{"formula": "Ti₃MnPt₁₂", "sg": "Im-3m", "case": "at the lattice parameters of MnCr₃Pt₁₂", "xc": "MACE-MPA-0 (machine-learned potential)", "v_L (polycrystal) [km s⁻¹]": 4.894, "transverse acoustic velocity v_T in polycrystalline form [km s⁻¹]": 2.559, "θ_D^el [K]": 344.8}
{"formula": "In2B3N5", "sg": "I-4m2", "case": "at 4 GPa", "xc": "DFT-HSE06", "calculated band gap [eV]": 1.74}
{"formula": "K₂LiAgPbO₄", "sg": "Cm", "xc": "DFT-r2SCAN", "ΔH_f [eV per atom]": -1.22}
{"formula": "MgCd2Zn3Te6", "sg": "P3m1", "xc": "DFT-HSE06", "D_calc [g/cm^3]": 5.266, "mean nearest-neighbour (NN) spacing [Å]": 2.711, "lattice parameter a [Å]": 4.465, "c-axis lattice parameter [Å]": 22.12, "⟨d_NN⟩ (Cd site, 4-fold coordination) [Å]": 2.804}
{"formula": "Zn₂Si₂PSb₂As", "sg": "P1", "case": "67% unlike-species pairs, P1 ordering", "xc": "PET-MAD-S 1.6 (machine-learned potential)", "energy per atom referenced to the C2 atomic arrangement [meV atom⁻¹]": -21.26}
{"formula": "BaCO3", "sg": "Pmmn", "xc": "DFT-r2SCAN", "remark": "doubtful", "average electron effective mass [m_e]": 1.69}
{"formula": "VNi₂Pb", "sg": "P2₁/m", "xc": "DFT-r2SCAN", "N(E) within ~0.2 eV of E_F [states/eV per atom]": 0.891}
{"formula": "CsRbO2", "sg": "C2/c", "xc": "DFT-HSE06", "calculated band gap [eV]": 3.30}